compound	case	functional	remark	highest Hirshfeld spin population on one ethylmethylamido ligand	Hirshfeld spin density on the hydroxide ligand
gaseous As(NEtMe)2(OH)⁻	doublet, anion of: bis(ethylmethylamino)(hydroxy)arsine	ωB97X-D3(BJ)	the ion is at best metastable	0.15	0.12